At the r2SCAN meta-GGA level, AlSiTe₃ (R-3) shows a formation energy of -0.3 eV/atom. At the GGA-PBE level, BiOSr₃ (Pm-3m) shows a formation energy of -1.5 eV/atom. At the r2SCAN meta-GGA level, B₂Co₃Sc (P6/mmm) shows a formation energy of -0.5 eV/atom. At the r2SCAN meta-GGA level, Ta5SeS (I4mm) shows a formation energy of -0.5 eV/atom. According to r²SCAN+rVV10, Zr2I3Br (Pmn21) has a formation energy of -1.2 eV/atom. According to optB86b-vdW, cotunnite-type SrH2 (Pnma) has a formation energy of -0.6 eV/atom. In experiments on it, the formation enthalpy is -177 kJ/mol (α, PbCl2 type, 298 K). At the r²SCAN+rVV10 level, Li3CuCl4 (I4/mcm) shows a formation energy of -1.7 eV/atom. According to r2SCAN meta-GGA, Mo₃P₂Si (P-6m2) has a formation energy of -0.6 eV/atom. According to r²SCAN+rVV10, ClITl₂ (P4/mmm) has a formation energy of -0.9 eV/atom. At the r²SCAN+rVV10 level, CdK₂P₂Rb₂ (R-3m) shows a formation energy of -0.4 eV/atom. At the r2SCAN meta-GGA level, BErO₃ (R-3c) shows a formation energy of -3.4 eV/atom. According to r²SCAN+rVV10, defect chalcopyrite HgGa2Se4 (I-4) has a formation energy of -0.6 eV/atom. At the r2SCAN meta-GGA level, AlKO₆Si₂ (P2₁) shows a formation energy of -3.0 eV/atom. As measured, AlKO6Si2 (leucite, I41/a) has a formation enthalpy of -721.7 kcal/mol, or -3.13 eV/atom (298 K). At the r2SCAN meta-GGA level, AlFe₂ (I4/mmm) shows a formation energy of -0.2 eV/atom. At the r2SCAN meta-GGA level, AuBi₂ (Pa-3) shows a formation energy of 0.0 eV/atom. At the r²SCAN+rVV10 level, Hf5AlPb2 (I4/mcm) shows a formation energy of -0.3 eV/atom.